Calculated properties

crystal  system  method  remark  result
the 180° domain wall on (100) in polar orthorhombic (Pca21) Hf0.75Zr0.25O2  with the tetragonal pattern reversed and the polar layers in register, cations ordered with one Zr in each 12-atom cell  HSE06 on r2SCAN+rVV10 geometries  not checked against measurements  areal energy density of the domain wall 305.9 mJ/m²; domain-wall propagation barrier for one step of the whole wall, O crossing the cation plane 45.9 mJ/m²
(21-30)-plane 180° domain wall of wz-BN  stepped IDB* (a kink each 2½ cells), propagating through movement of those kinks  r2SCAN+rVV10  not checked against measurements  areal energy density of the domain wall 939.4 mJ/m²; areal energy barrier for rigid domain-wall motion by one step 630.5 mJ/m²; depinning field for rigid motion of the whole domain wall at 0 K 68 MV/cm; polarisation difference between the two domains separated by the wall 426.3 μC/cm2
180° wall with an (010) wall plane in the polar o-phase (Pca2_1) of Hf0.750Zr0.250O2  tetragonal pattern in antiphase across the wall, in-register polar layers, local Pbca (space group 61) arrangement, 168-site random-alloy model, one configuration only  r2SCAN+rVV10  not checked against measurements  areal energy density of the domain wall -37 mJ/m²; mean barrier for the wall to move one step, held flat (with oxygen crossing the cation plane) 255 mJ/m²
the 180° domain wall on (11-20) in wurtzite Ga0.817Sc0.183N  the armchair inversion boundary, one random arrangement of 240 sites  LDA on r2SCAN+rVV10 geometries  not checked against measurements  areal energy density of the domain wall 315 mJ/m²; mean domain-wall motion barrier (rigid planar wall, one step) 253 mJ/m²
180° wall with an (110) wall plane in the polar o-phase (Pca2_1) of Zr0.75Hf0.25O2  a twin that exchanges a and b, by the operation (b,-a,-c), cations ordered with one Hf in each 12-atom cell  LDA on r2SCAN+rVV10 geometries  not checked against measurements; the cell's two walls differ  areal energy density of the domain wall 528.1 mJ/m²; coherent domain-wall motion barrier per step, with O kept in its cation tetrahedron 42.4 mJ/m²
90° head-to-tail DW on (101) in o-ZrO2 (Pca2_1)  a twin that exchanges a and c, by the operation (c,-b,a)  LDA on r2SCAN+rVV10 geometries  not checked against measurements  areal energy density of the domain wall 562.2 mJ/m²; coherent domain-wall motion barrier per step, with O kept in its cation tetrahedron 40.1 mJ/m²
(10-10)-plane 180° domain wall of wz-GaN  zigzag polarity-inversion boundary (IDB*), +3% strain along both axes perpendicular to the polar axis  LDA on r2SCAN+rVV10 geometries  not checked against measurements  areal energy density of the domain wall 289.1 mJ/m²; areal energy barrier for rigid domain-wall motion by one step 449.2 mJ/m²
180° wall with an (010) wall plane in the polar o-phase (Pca2_1) of HfO2  tetragonal mode not reversed, polar layers shifted ½ cell, strain ⊥ P: 0% along a, +1.5% along b  HSE06 on r2SCAN+rVV10 geometries  not checked against measurements  areal energy density of the domain wall 321.5 mJ/m²; coherent domain-wall motion barrier per step, with O kept in its cation tetrahedron 20.8 mJ/m²
180° domain wall on the (110) plane in tetragonal BaTiO3  at -2.5% biaxial strain perpendicular to the polar axis  LDA on r2SCAN+rVV10 geometries  not checked against measurements  areal energy density of the domain wall 35.3 mJ/m²
the 180° domain wall on (10-10) in wurtzite SiC  the zigzag inversion boundary IDB*, at +2% biaxial strain across the polar axis  HSE06 on r2SCAN+rVV10 geometries  not checked against measurements  areal energy density of the domain wall 436.2 mJ/m²; areal energy barrier for rigid domain-wall motion by one step 934.7 mJ/m²
(10-10)-plane 180° domain wall of wz-AlN  zigzag polarity-inversion boundary (IDB*), +1% strain along both axes perpendicular to the polar axis  LDA on r2SCAN+rVV10 geometries  not checked against measurements  areal energy density of the domain wall 252.1 mJ/m²; areal energy barrier for rigid domain-wall motion by one step 461.8 mJ/m²
180° wall with an (010) wall plane in the polar o-phase (Pca2_1) of Hf0.5Zr0.5O2  with the tetragonal pattern reversed and the polar layers in register, which is locally Pbca, cations ordered in planes that alternate along c, at +1% biaxial strain across the polar axis  r2SCAN  not checked against measurements  areal energy density of the domain wall 5.1 mJ/m²; domain-wall propagation barrier for one step of the whole wall, O crossing the cation plane 229.0 mJ/m²; ΔP across the wall, with O crossing the cation plane 140.5 μC/cm2
(31-40)-plane 180° domain wall of wz-BeO  stepped IDB* (a kink each 3½ cells), propagating through movement of those kinks, under -4% c-plane biaxial strain  LDA on r2SCAN+rVV10 geometries  not checked against measurements  areal energy density of the domain wall 332.6 mJ/m²; areal energy barrier for rigid domain-wall motion by one step 199.7 mJ/m²
180° wall with an (010) wall plane in the polar o-phase (Pca2_1) of Hf0.750Ti0.250O2  no phase flip of the tetragonal pattern, polar layers coincident across the wall, a single random decoration of 216 lattice sites  r2SCAN on r2SCAN+rVV10 geometries  not checked against measurements  areal energy density of the domain wall 410 mJ/m²; mean barrier for the wall to move one step, held flat (with oxygen staying in its cation tetrahedron) 218 mJ/m²
(10-10)-plane 180° domain wall of wz-CdSe  zigzag IDB* between domains of opposite polarity  PBEsol  not checked against measurements  areal energy density of the domain wall 92.3 mJ/m²; areal energy barrier for rigid domain-wall motion by one step 183.6 mJ/m²; polarisation difference between the two domains separated by the wall 98.5 μC/cm2
the 180° domain wall on (21-30) in wurtzite AgI  an IDB* with a kink every 2½ cells, whose step moves those kinks, at +3% biaxial strain across the polar axis  PBEsol  not checked against measurements  areal energy density of the domain wall 33.8 mJ/m²; areal energy barrier for rigid domain-wall motion by one step 19.8 mJ/m²; polarisation difference between the two domains separated by the wall 39.2 μC/cm2